Computed values

Task: estimate the LDA+U result for NaNbO7ScV (P1).
Answer: reciprocal of the direction-averaged inverse hole effective mass 2.748 m_e

Task: estimate the HISS result for a neutral Sr-on-Mg antisite (Sr_Mg) in Al8MgSr3 (R3m) (48 atoms per supercell).
Answer: DOS within ~0.4 eV of E_F 0.442 states/eV per atom

Q: What does r2SCAN meta-GGA give for the (001) surface plane of EuGePt (P213) (film thickness 6.5 Å)?
A: The magnetization M is 2.37 μB/atom.

Q: What does r2SCAN meta-GGA give for a neutral Ge vacancy in Cr4InGeC2 (P-6m2) (32-atom cell)?
A: The average nearest-neighbor outward relaxation at the defect site is 0.004 angstrom and the largest displacement magnitude among host-lattice atoms is 0.087 angstrom.

Task: estimate the PET-MAD-S 1.6 (machine-learned potential) result for P substituting for N (site 1 of 3) in Mg2LaTaN4 (Pmn21) (1 in 16).
Answer: substitution energy E_sub 1.19 eV

Q: What does DFT-LDA give for the (110) surface plane of In2ZnZr3 (P4/mmm) (film thickness 8.7 Å) (remark: doubtful: it includes the strain energy of another functional's geometry)?
A: The E_surf is 1.63 J/m².

Task: estimate the r2SCAN+SOC result for the (101) surface of W3RuIr2 (P4/mmm) (10.7 Å film).
Answer: theoretical energy band gap 0.00 eV

Q: What does rVV10 give for substitutional Sc on the Te site (Sc_Te) in hexagonal GaTe (1 in every 16 substituted)?
A: The substitution energy E_sub is 1.44 eV.

Q: What does PET-OMat-S+D3(BJ) (machine-learned potential) give for Ga5InSe5Te (Cm)?
A: The modulus of rigidity (Hill average) is 16.03 GPa, the Hill-averaged Young's modulus is 40.24 GPa and the Voigt-Reuss-Hill Poisson ratio ν_VRH is 0.256.

Task: estimate the PET-OMat-S (machine-learned potential) result for Ag2GeSiSr (I4mm).
Answer: lowest zone-center optical phonon frequency (negative if imaginary) 78.87 1/cm

Q: What does N12 give for the (110) surface plane of GaIn5Mg4 (P4/mmm) (film thickness 9.1 Å)?
A: The DOS within ~0.2 eV of E_F is 0.450 states/eV per atom.

Task: estimate the PBEsol+DMFT result for a neutral vacancy on the Zr sublattice (V_Zr) in CoNiZnZr (F-43m) (32 atoms per supercell).
Answer: largest long-lived d-shell local moment in the paramagnetic state 0.382 Bohr magnetons and max. d-shell μ_inst 1.468 Bohr magnetons

Q: What does r2SCAN meta-GGA give for substitutional Se on the As site (Se_As) (next to 3 Ga and 1 In) in As2Ga3InN2 (Pm) (1 in every 8 substituted)?
A: The DOS within ~0.4 eV of E_F is 0.068 states/eV per atom.

Q: What does BLYP give for a neutral vacancy on the Zr sublattice (V_Zr) in NOZr6 (R-3) (32 atoms per supercell)?
A: The DOS within ~0.4 eV of E_F is 0.825 states/eV per atom.

Task: estimate the PET-MAD-S 1.6 (machine-learned potential) result for MgCd4SeTe4 (Cm).
Answer: compression modulus 39 GPa

Task: estimate the rVV10 result for a 2D form of S10Sn2Ti2V (C2/m) (1 monolayer).
Answer: workfunction 6.12 eV

Task: estimate the DFT (PBEsol) result for CrHf5N6 (P2/m).
Answer: lattice parameter a 5.432 angstrom, lattice constant b 3.152 angstrom and c-axis lattice parameter 7.684 angstrom

Task: estimate the DFT (PBEsol) result for substitutional Cd on the Zn site (Cd_Zn) (next to 2 Au, 6 Mg and 2 Zn) in Au2Mg3Zn4 (C2/m) (1 in every 16 substituted).
Answer: substitution energy E_sub 0.01 eV

Task: estimate the HSE06 hybrid DFT result for neutral interstitial N (N_i) in Al2GaN5Sc2 (Imm2) (50 atoms per supercell).
Answer: theoretical gap between the highest occupied and lowest unoccupied levels 1.918 eV, net μ_spin per cell 1 Bohr magnetons and maximum site-projected spin moment 0.212 Bohr magnetons

Task: estimate the HSE06 hybrid DFT result for neutral interstitial Sn (Sn_i) in O2ScSn (R-3m) (28 atoms per supercell).
Answer: DOS within ~0.4 eV of E_F 0.097 states/eV per atom

Q: What does HSE06 hybrid DFT give for AuBr4Tl (C2/m)?
A: The theoretical lowest direct bandgap is 1.657 eV.

Task: estimate the PET-MAD-S 1.6 (machine-learned potential) result for Sn2Ge3C (Cm).
Answer: volume 22.1 Å3/atom

Task: estimate the DFT (PBEsol) result for substitutional F on the O site (F_O) in AgO8Pd6Y (Pm-3) (1 in every 16 substituted).
Answer: substitution energy E_sub 0.18 eV

Task: estimate the r2SCAN+D3(BJ)-ATM result for the (100) surface plane of O3SnTa (C2) (film thickness 7.7 Å).
Answer: E_surf 0.90 J/m²